Calculated properties

* Zr3C2Si (P6_3/mmc, #194): r2SCAN meta-GGA E_form -0.96 eV/atom
* Co2VSi2 (cobalt vanadium silicide) (I4/mmm, #139): MS2 (remark: doubtful: it includes the strain energy of another functional's geometry) E_form -0.23 eV/atom
* PbGe12Si3 (P3m1, #156): DFT-LDA E_form 0.07 eV/atom
* La5YO9 (lanthanum yttrium oxide) (P31m, #157): WC (remark: doubtful: it includes the strain energy of another functional's geometry) E_form -3.67 eV/atom
* Co4Mn3Fe intermetallic (Im-3m, #229): r2SCAN meta-GGA E_form -0.18 eV/atom
* Ga4NP2As (Pm): r2SCAN+rVV10 E_form -0.37 eV/atom
* LaRhBiO6 (lanthanum rhodium bismuth oxide) (P312, #149): optB88-vdW (remark: doubtful: it includes the strain energy of another functional's geometry) E_form -1.83 eV/atom
* Ga2SeI4 (I4/mmm, #139): optB88-vdW E_form -0.50 eV/atom
* Lu6WS12 (lutetium tungsten sulfide) (R-3, #148): MS1 (remark: doubtful: it includes the strain energy of another functional's geometry) E_form -1.63 eV/atom
* CoNiGe4 (cobalt nickel germanide) (R-3m, #166): r2SCAN-L (remark: doubtful: it includes the strain energy of another functional's geometry) E_form -0.07 eV/atom
* Ti3ZnAlIn intermetallic (I4/mmm, #139): HSE06 hybrid DFT E_form -0.26 eV/atom
* ordered Mg0.75Hg0.25Se (Cmmm, #65): DFT-LDA (remark: doubtful: it includes the strain energy of another functional's geometry) E_form -0.93 eV/atom